First-principles data

PdCuBe2 in Fm-3m; isotropic Eliashberg theory in PBEsol; superconducting transition temperature from isotropic Eliashberg theory 0.9 K
Cs2PdCl4F in Cmmm; r²SCAN; E_f -1.7 eV per atom
Ba3In2O5Cl2 in I2_13; r2SCAN+rVV10; E_f -2.5 eV per atom
Ac2O2Te in P-3m1; r2SCAN+rVV10; mass per unit volume 8.22 g/cc; energy above the lowest-energy combination of other phases 126 meV/atom; cohesive energy 6.37 eV per atom